DFT results

crystal, symmetry, system, functional, vacuum work function [eV]
NiWP2 (10-14), P63/mmc, treated as non-magnetic, DFT (r2SCAN), 5.0
Cu2Pd5Pr (112), I4/mmm, -, DFT (PBEsol), 4.3